We ran r2SCAN meta-GGA on Ni₂RuRh₅ (I4/mmm, #139) and found that its ρλ figure of merit along the worst transport axis is 5.86 ×10⁻¹⁶ Ω m² and its transport spin polarization Pt is -8 %.
When Tm₂Te₅O₁₃ (P1̄, #2) is calculated with r2SCAN+rVV10, the bulk elastic modulus is 52 GPa.
We ran r2SCAN meta-GGA on YHf2Cu6 (P6/mmm) and found that its imaginary part of the interband dielectric function at 0.5 eV is 91, its imaginary part of the interband dielectric function at 0.75 eV is 62, its imaginary part of the interband dielectric function at 1 eV is 42, its imaginary part of the interband dielectric function at 1.25 eV is 39, its imaginary part of the interband dielectric function at 1.5 eV is 24 and its imaginary part of the interband dielectric function at 2 eV is 18.
When FeNi7Rh2 (P-1) is calculated with r2SCAN meta-GGA, the volume per atom is 11.4 Å3/atom.
We ran r2SCAN meta-GGA on Mo3B (Cmcm) and found that its C_abs/V of a small sphere in water (400–700 nm) is 9.0 μm²/μm³ and its C_abs/V of a small sphere in water (700–1350 nm) is 3.6 μm²/μm³.
When TiRh₅Zn₄ (P4/mmm, #123) is calculated with r2SCAN meta-GGA, the average Bader charge of Ti is 1.54 e, the average Bader charge of Rh is -0.66 e and the average Bader charge of Zn is 0.44 e.
When Sc₆SiSe₃S₂ (C2/m, #12) is calculated with r2SCAN meta-GGA (remark: metallic, and in good metals electrons carry most of the heat), the ratio of bulk to shear moduli (K/G) is 1.55, the longitudinal sound velocity is 6.27 km/s, the transverse speed of sound is 3.69 km/s, the Debye-averaged speed of sound is 4.09 km/s, the θ_Debye is 452 K and the κL,min is 1.0 W/m-K.
When KPdNpSe₃ (Cmcm, #63) is calculated with r2SCAN+rVV10, the average Bader volume of K is 20.8 Å³, the average Bader volume of Pd is 20.1 Å³, the average Bader volume of Np is 19.7 Å³ and the average Bader volume of Se is 31.4 Å³.